Simulation summary

rev-vdW-DF2 gives the band of the Si-O stretch of OH bonded to Si (3 modes per cell) at the reacting site after the step Si-O-H* + HfCl4 → Si-O-HfCl3* + HCl (earlier: SiCl4 binds at O-H and loses Cl as HCl, then H2O replaces the grafted group's Cl with OH, releasing HCl (three times)) on α-cristobalite SiO2(101) slab bearing 4.9 single silanols (≡Si-OH) per square nanometer of surface (1.6 nm² cell) (remark: not checked against measurements; the product may have lower forms) an integrated IR absorption intensity per cell, polarised along the surface normal of 190 km/mol.